Calculated properties

AgBa₂NaO₄ (space group P4/mmm) by r2SCAN → r.m.s. amplitude of thermal vibration of O along the c-axis at T = 298 K 0.116 Å, u_rms,⊥c(O, 298 K) 0.085 Å
BaZn2O3 (space group Immm) by r2SCAN → shortest Zn–O bond length 1.98 Å, shortest Ba–O bond length 2.79 Å
Co₂P₂O₇ (space group P2₁/c) by HSE06 → ion-clamped dielectric constant 3.07, real part of the refractive index 1.75, Δn 0.030, sub-bandgap reflectance 0.075, electronic polarizability 11.5 Å³ per formula unit
SrMnTeO6 (space group P312), at 300 K by r²SCAN+U → a-axis phonon thermal conductivity κ_ph 12 W/(m·K), κ_ph ∥ b 12 W/(m·K), c-axis lattice thermal conductivity 5.7 W/(m·K)